Calculated properties

tetragonal Zr2Ag (I4/mmm, #139), indium dopant on a silver site, 20% In-doped; DFT (PBEsol); lattice parameter a 3.087 Å; lattice parameter c 12.95 Å; average distance from the impurity site to the 12 nearest atoms 3.061 Å; volumetric strain based on volume per atom 0.350 %